Computed values

## ZnCrB2O6 in R-3, no. 148, start: HSE06
spin-polarised G0W0 from HSE06 (with r²SCAN+U's spin-orbit coupling added) results
Eg (HSE06+G0W0+SOC): 2.32 eV
energy separation between spin-up and spin-down conduction band minima from one-shot GW on HSE06 with spin-orbit interaction: 1.54 eV
offset of the lowest unoccupied d level above the conduction band edge from HSE06-based G₀W₀ including spin-orbit coupling: 0.00 eV

## TcNiAsO7 in P-3, no. 147, start: HSE06
spin-polarised G0W0 from HSE06 (with r²SCAN+U's spin-orbit coupling added) results
Eg (HSE06+G0W0+SOC): 5.42 eV
energy separation between spin-up and spin-down conduction band minima from one-shot GW on HSE06 with spin-orbit interaction: 0.00 eV
offset of the lowest unoccupied d level above the conduction band edge from HSE06-based G₀W₀ including spin-orbit coupling: 0.00 eV

## TcB6O12 in P-1, start: HSE06
spin-polarised G0W0 from HSE06 (with r²SCAN+U's spin-orbit coupling added) results
Eg (HSE06+G0W0+SOC): 2.36 eV
energy separation between spin-up and spin-down conduction band minima from one-shot GW on HSE06 with spin-orbit interaction: 0.36 eV
offset of the lowest unoccupied d level above the conduction band edge from HSE06-based G₀W₀ including spin-orbit coupling: 0.00 eV